We ran HSE06 on N on O's site in bixbyite In2O3 in Ia-3 (charge +2, spin 1/2, about C1 symmetry, nucleus: In with 5 O at 2.14 to 2.19 Å and 1 N at 2.29 Å, 2.29 Å from the atom with the most spin) and found that its quadrupole coupling eQVzz/h of ¹¹⁵In is 125 MHz, its field-gradient asymmetry η is 0.52, its net spin on the atom (in its Voronoi cell) is -0.002 electrons, its net s spin on the atom (in its PAW sphere) is -0.004 electrons, its net p spin on the atom (in its PAW sphere) is -0.002 electrons and its net d spin on the atom (in its PAW sphere) is 0.002 electrons.